Calculations on the reaction Ta(NtBu)(NMe2)3 → Ta(NtBu)(NMe2)2* + NMe2* (Ta(NtBu)(NMe2)3 = (tert-butylimido)tris(dimethylamido)tantalum) at a full inhibitor layer of aniline (bound by aniline → C6H6N* + ½ H2; 2.7 per nm²), less one molecule per cell, on bare W(110) (1.48 nm² cell) with r2SCAN+rVV10 yield an interatomic distance between the reacting tantalum and nitrogen atoms at the transition state of 2.89 Å and an interatomic distance between the reacting nitrogen and tungsten atoms at the transition state of 2.12 Å.